Computed values

r2SCAN+D3(BJ)-ATM gives a neutral In antisite on the P site (In_P) (site 1 of 2) in In3AlP3As [Cm, no. 8] (32 atoms per supercell, pure elements as reference) (remark: doubtful: it includes the strain energy of another functional's geometry) a formation enthalpy of 2.97 eV.